First-principles data

A neutral native Zr interstitial in Zr$_{4}$GaSi (I422, No. 97) (24-atom simulation cell) was studied in SG4, where its electronic density of states near the Fermi level (within about 0.4 eV) equals 0.722 states/eV per atom.
Within HSEsol, a neutral Pd vacancy in Nb3Pd2 (I4/mmm) (25-atom cell) is found to have an electronic density of states near the Fermi level (within about 0.4 eV) of 0.644 states/eV per atom.